{"compound": "transition state for diffusion of S into the Si-terminated C54-TiSi2(111) surface", "system": "axes a < b < c, 1.5 S atoms/nm², between its most stable site on the surface and that up to 2.15 Å deep", "method": "rev-vdW-DF2", "remark": "the clean surface is partly reconstructed; the saddle leads to a state with a displaced host atom", "Δz of S from the topmost clean-surface atoms (positive outward) [Å]": -1.10, "shortest S–Ti distance [Å]": 2.24, "shortest S–Si distance [Å]": 2.29, "AIM atomic charge q_S [e]": -1.26}
{"compound": "Si-terminated ZrSi2(021) surface with one Si atom at 5.6 Å depth replaced by S", "system": "b > a > c", "method": "rev-vdW-DF2", "Δz of S from the topmost clean-surface atoms (positive outward) [Å]": -5.56, "off-site relaxation distance of sulfur [Å]": 0.06, "shortest S–Si distance [Å]": 2.54, "shortest S–Zr distance [Å]": 2.67, "AIM atomic charge q_S [e]": -1.22, "largest atomic displacement in the host lattice [Å]": 0.63}
{"compound": "transition state of sulfur in-diffusion at the silicon-terminated NbSi2(10-12) surface", "system": "between the most favorable on-surface site and the most favorable site in the first 2.15 Å below the surface, 1.0 S atoms/nm²", "method": "rev-vdW-DF2", "remark": "the saddle leads to a state with a displaced host atom", "Δz of S from the topmost clean-surface atoms (positive outward) [Å]": -2.18, "shortest S–Si distance [Å]": 2.26, "shortest S–Nb distance [Å]": 2.30, "AIM atomic charge q_S [e]": -1.32}